formula	space group	case	functional	density of states within about 0.4 eV of the Fermi energy [states/eV per atom]
B2 Mo1 Ni1	Pnma	neutral Ni_Mo center, 32-atom cell	HSE06	0.229